DFT results

Within DFT (r2SCAN), Cd1 Cu2 S3 Se1 Si1(010) surface (Cm) (3.9 Å thin film) is found to have an ionisation energy of 5.82 eV.

Within PET-OMAD-S (machine-learned potential), a neutral Se vacancy (VSe) (site 1 of 3) in ordered Cd0.75Zn0.25S0.25Se0.75 (Pm) (32-atom host supercell, chemical potentials taken from the elemental phases) is found to have a formation enthalpy of 2.13 eV.

Within DFT (r2SCAN), Nb substituting for V in Sc2VRh5B2 (P4/mbm) (1 in 4) is found to have a substitution energy E_sub of -0.03 eV.

Within v2-sregTM, a neutral Rh vacancy (VRh) in NbRuRhPt intermetallic (Pmmm) (32 atoms per supercell) is found to have a mean density of states in a window of roughly ±0.4 eV centred on EF of 0.659 states/eV per atom.

Within hybrid DFT (HSE06), F6 K1 Li1 Rh1 Tl1 (F-43m) is found to have a formation energy of -2.36 eV atom⁻¹.

A Ta-on-Nb substitution (TaNb) in magnesium niobium oxide (Mg3Nb6O11) (P-3m1) (site fraction 1/12) was studied in r2SCAN+D3(BJ), where its substitution energy E_sub equals -0.03 eV.

A neutral Ba vacancy (VBa) in ordered Ba0.8Ca0.2F2 (I4/m) (30-atom host supercell, chemical potentials taken from the elemental phases) was studied in r2SCAN+D3(BJ)-ATM, where its formation enthalpy equals 14.14 eV.

Within PET-OMat-S (machine-learned potential), the (100) surface of CdZn4Te5 (I-4) (19.4 Å film) is found to have a surface formation energy of 0.45 J/m2.

A Ge-on-Pt substitution (GePt) in platinum telluride (PtTe) (R-3m) (site fraction 1/14) was studied in mBEEF (remark: doubtful: it includes the strain energy of another functional's geometry), where its substitution energy E_sub equals 1.37 eV.

Within r2SCAN+D3(BJ), a Br-on-S substitution (Br_S) (site 2 of 4) in niobium molybdenum vanadium sulfide (Nb2MoVS8) (P-6m2) (site fraction 1/24) is found to have an a-axis length of 3.268 Å, a c of 24.24 Å, an average distance from the dopant site to its 3 nearest neighbors of 2.620 Å and a volumetric strain based on volume per atom of 0.116 %.

The (010) facet of rubidium mercury oxide (Rb4Hg2O) (C2/m) (8.5 Å thin film) was studied in hybrid DFT (HSE06) (remark: doubtful: the cells may differ in a second way, such as a distortion that only some of them made, so their differences needn't come from the stated change), where its calculated smallest valence-to-conduction band gap at the same k-point equals 0.247 eV.

ordered Hf0.5Zr0.5AsS (Imm2) was studied in DFT-PBEsol, where its lowest optical phonon frequency at Γ (imaginary shown as negative) equals 107.1 1/cm.

The (110) facet of Ti2WAl intermetallic (Fm-3m) (8.9 Å thin film) was studied in HSE12, where its calculated band gap equals 0.00 eV.

Within DFT (r2SCAN), the (110) surface of ScZrZn2 (P4/mmm) (4.6 Å film) is found to have an average nearest-neighbour interatomic distance of 2.789 Å, a slab thickness between the outermost nuclei of 2.908 Å and a min. internuclear distance of 2.778 Å.

Within DFT (LDA), a freestanding sheet of tin zinc selenide (SnZnSe2) (P63mc) (2-layer slab) is found to have a calculated smallest valence-to-conduction band gap at the same k-point of 0.894 eV.

A Br-on-O substitution (BrO) (4-fold site) in Ge2 In2 O7 (Fd-3m) (site fraction 1/28) was studied in DFT (r2SCAN), where its a-axis length equals 9.967 Å, its average distance from the dopant site to its 4 nearest neighbors equals 2.527 Å and its volumetric strain based on volume per atom equals 7.189 %.

Within rMS-RPBEl, Bi1 Ga4 P1 Sb2 (P-42m) is found to have a formation energy of -0.10 eV atom⁻¹.

A neutral Mo-on-Pd antisite in Ti2MoPd (Fm-3m) (32-atom cell, from the pure elements) was studied in hybrid DFT (HSE06) (remark: doubtful: it includes the strain energy of another functional's geometry), where its formation enthalpy equals 1.55 eV.

Within AM05, a neutral F interstitial in Cs2OsO2F4 (C2/m) (36-atom cell) (remark: doubtful) is found to have a total magnetization of the cell of 0.193 μB and a maximum site-projected spin moment of 0.154 μB.

magnesium silicide (Mg3Si2) (P43212) was studied in PET-MAD-S 1.6 (machine-learned potential), where its formation energy equals -0.02 eV atom⁻¹.

Within DFT (r2SCAN), a Ni-on-Li substitution (NiLi) in alpha-Li2O (site fraction 1/32) (remark: doubtful: the run may have ended in a false, metastable or unconverged electronic or spin state) is found to have a substitution energy E_sub of 4.33 eV.

Within hybrid DFT (HSE06), a neutral Ca self-interstitial (Ca_i) in Ca4RhAg3 intermetallic (R-3m) (32 atoms per supercell) is found to have a mean density of states in a window of roughly ±0.4 eV centred on EF of 0.420 states/eV per atom.

Within vdW-DF-cx, the (100) surface of Zr2PtGe2 (C2/m) (8.9 Å film) is found to have a WF of 3.78 eV.

Within DFT-PBEsol, the (001) surface of Ba2AgO4 (I4/mmm) (19.3 Å film) is found to have a WF of 3.61 eV.

ordered WS1.75Te0.25 (Pm) was studied in DFT (LDA), where its calculated largest spacing between adjacent energy levels near the Fermi level equals 0.803 eV and its calculated energy of the lowest unoccupied state relative to the highest occupied state equals 0.803 eV.

A neutral Ag antisite on the Al site (AgAl) in ScAgCuAl intermetallic (F-43m) (32-atom host supercell, chemical potentials taken from the elemental phases) was studied in vdW-DF-cx (remark: doubtful: it includes the strain energy of another functional's geometry), where its formation enthalpy equals 0.83 eV.

Within HISS, EuFe4Al8 intermetallic (I4/mmm) is found to have a mean density of states in a window of roughly ±0.4 eV centred on EF of 0.256 states/eV per atom, a spin polarisation of the electronic states near the Fermi level of -16.74 % and a maximum site-projected spin moment of 6.851 μB.

Within hybrid DFT (HSE06), zirconium nitride (Zr4N) (Cmce) is found to have a mean density of states in a window of roughly ±0.2 eV centred on EF of 0.395 states/eV per atom.

Within DFT-PBEsol, AgTeF6 (Fm-3m) is found to have an atomic volume of 19.5 Å3/atom.

A freestanding sheet of Br1 I1 S2 Zr1 (P-1) (2-layer slab) was studied in HSE06+D3, where its electron affinity χ equals 4.32 eV.

The (11-20) facet of NiAgCu2 intermetallic (R3m) (7.9 Å thin film) was studied in hybrid DFT (HSE06) (remark: doubtful), where its WF equals 4.13 eV.

A neutral Ga vacancy (site 4 of 4) in In2Ga4P5Sb (Cm) (36-atom cell) was studied in DFT-PBEsol (remark: doubtful), where its total magnetization of the cell equals 0.290 μB and its maximum site-projected spin moment equals 0.026 μB.